DFT results

formula	symmetry	functional	formation enthalpy [eV/atom]	measured
CaRh$_2$P$_2$	I4/mmm	r2SCAN	-1.06	-
tetragonal copper monoiodide	-	r2SCAN+D4	-0.16	CuI (marshite, F-43m): formation enthalpy = -67.8 kJ/mol, or -0.351 eV/atom (298 K)
YAgTe2	P-421m	r2SCAN+rVV10	-1.08	-
ThPt$_2$Ge$_2$	P4/nmm	r2SCAN+rVV10	-0.99	-